Task: estimate the rev-vdW-DF2//r²SCAN+rVV10 result for the etch step (*Si)3Si(CH3) + H2O(g) + H2O(g) → (*Si)2Si(CH3)(OH) + *SiH + H2O(g) (H2O breaking the Si-Si back bond, with a second H2O as the proton's relay) on Si(111) surface with each topmost Si atom capped by a single CH3 (cell area 1.15 nm²) (remark: r2SCAN+rVV10 missed its lab check on barriers; a higher saddle may lie on the way; the saddle covers only a later part of the step).
Answer: reaction barrier measured from the adsorbed initial state 3.46 eV and saddle-point energy relative to the separated-reactant asymptote 3.01 eV

Task: estimate the r²SCAN+rVV10 result for the etch step (*Ge)2(*GeCl)GeCl + HCl(g) → (*Ge)2GeCl2 + *GeHCl (HCl breaking the Ge-Ge dimer bond) on Ge(100)-(2×1), with one Cl on each dimer atom (1.28 nm² cell) (remark: this method missed its lab check on barriers).
Answer: reaction barrier with respect to the adsorbed reactant 1.50 eV, saddle-point energy relative to the separated reactants 1.35 eV, backward reaction barrier 1.25 eV and largest cumulative energy rise between any state and a later one on the reaction pathway 1.50 eV

Q: What does HSE06-D3(BJ)//r²SCAN+rVV10 give for the reaction SiH2Cl2(g) → SiHCl2* + H* (dissociative adsorption) at neighbouring atoms of two dimers in one row (bare Ge and bare Ge) on clean Si(001)-2×1 (2.36 nm² cell) (remark: r2SCAN+rVV10 missed its lab check on barriers; a state with two lone dangling bonds may have a lower, spin-polarized form)?
A: The activation energy with respect to the adsorbed reactant is 0.52 eV, the ΔETS with reactants at infinite separation as reference is -0.08 eV, the backward reaction barrier is 1.69 eV and the max(Ej − Ei) over all states i and later states j of the reaction path is 0.52 eV.

Q: What does RPBE//r²SCAN+rVV10 give for the etch step (*O)2Si(CH3)2 + HF(g) → (*O)SiF(CH3)2 + *OH (HF breaking the Si-O back bond) on amorphous SiO2 with 4.1 Si-CH3 per nm² (at the Si that starts bonded to O at 1.64, O at 1.65, C at 1.84 and C at 1.85 Å, whose 1.65 Å bond breaks, 1.45 nm² cell) (remark: r2SCAN+rVV10 missed its lab check on barriers; may include the release of crowding strain; one patch of a glass that a learned potential made; one site of one small amorphous model)?
A: The reaction barrier measured from the adsorbed initial state is 1.49 eV, the saddle-point energy relative to the separated-reactant asymptote is 1.31 eV and the ΔE‡_rev is 1.54 eV.

Task: estimate the rev-vdW-DF2//r²SCAN+rVV10 result for the reaction Cl* + aniline → NHPh* + HCl on β-Si3N4(0001) covered with Cl (6.0 nm⁻²) and NH (6.0 nm⁻²) (surface cell area 1.50 nm²) (remark: r2SCAN+rVV10 missed its lab check on barriers).
Answer: energy barrier with respect to the adsorbed state 1.65 eV and ΔE‡ relative to the separated reactants 1.29 eV

Q: What does rev-vdW-DF2//r²SCAN+rVV10 give for the ligand transfer F* + BCl3 → Cl* + BFCl2, which hands Cl to a top Al atom (originally bonded to 2 O and 2 F) on amorphous Al2O3 with 7.2 F per nm² (1.11 nm² cell) (remark: r2SCAN+rVV10 missed its lab check on barriers; a barrierless path may exist; a lower path may exist; one patch of a glass that a learned potential made; the surface is metastable, as it has a lower form)?
A: The reaction barrier with respect to the adsorbed reactant is 0.24 eV, the saddle-point energy relative to the separated reactants is -0.17 eV, the ETS − E_products(ads) is 0.54 eV and the overall barrier height with desorption, max(Ej − Ei) for state j after state i is 0.40 eV.

Task: estimate the ωB97M-V//r²SCAN+rVV10 result for the reaction OH* + imidazole → N2C3H3* + H2O on amorphous HfO2 with 6.7×10¹⁴ OH/cm² (surface cell area 1.19 nm²) (remark: r2SCAN+rVV10 missed its lab check on barriers; one patch of a glass that a learned potential made).
Answer: energy barrier with respect to the adsorbed state 0.77 eV and ΔE‡ relative to the separated reactants -0.86 eV

Task: estimate the RPBE//r²SCAN+rVV10 result for the etch step (*O)SiF3 + HF(g) → *OH + SiF4(g) (HF breaking the last Si-O back bond; once the site has reacted with 2 HF; the site also has a dative bond to *NH2) on amorphous Si2N2O with 1.7 NH2, 3.4 OH and 3.4 NH per nm² (at the Si that starts bonded to F at 1.64, F at 1.64, F at 1.67, N at 1.75 and O at 1.77 Å, whose 1.77 Å bond breaks, 1.18 nm² cell) (remark: r2SCAN+rVV10 missed its lab check on barriers; a higher saddle may lie on the way; its edge-sharing tetrahedra may be unusually reactive; one patch of a glass that a learned potential made; one site of one small amorphous model; the reference surface relaxed to a lower form; the saddle covers only a later part of the step; the surface is metastable, as it has a lower form).
Answer: reaction barrier measured from the adsorbed initial state 2.32 eV and saddle-point energy relative to the separated-reactant asymptote 1.86 eV